Calculations on the Nb–C complex (Nb(Zr)–C(O)) in baddeleyite (zirconium dioxide) (charge -2, spin 1/2, on the O site with 4 Zr at a mean 2.21 Å, about C1 symmetry, nucleus: Zr with 6 O at 2.08 to 2.30 Å and 1 C at 2.15 Å, 3.3 Å from the atom with the most spin) with DD-PBE0 on HSE06 geometries (remark: not checked against measurements; the sign means little, as η is near 1) yield a quadrupole coupling eQVzz/h of ⁹¹Zr of -21.2 MHz.